First-principles data

compound & symmetry & system & functional & D(E) averaged from about 0.2 eV below to about 0.2 eV above E_F [states/eV per atom] \\
\hline
monoclinic TaWMoSe6 & #8 & freestanding sheet, 1 layer & optB88-vdW & 0.441 \\